Computed values

| crystal | symmetry | theory | plasma energy [eV] | root mean square Fermi speed [×10⁶ m/s] | states of both spins at Fermi level [per eV per atom] | electron phonon coupling lambda | transport electron phonon coupling | phonon energy below which half of the transport coupling lies [meV] |
|---|---|---|---|---|---|---|---|---|
| Zr<sub>3</sub>C<sub>2</sub>O | C2/m | r2SCAN meta-GGA | 4.9 | 0.67 | 0.27 | 0.42 | 0.46 | 32 |